Computed values

Formula	Method	Ni-I bond distance, center to ligand [angstrom]	Central Ni atomic charge from intrinsic atomic orbitals [e]	Central-atom Ni charge from Bader charge analysis [e]
gaseous NiI2	PBE0-D3(BJ)	2.380	0.92	0.76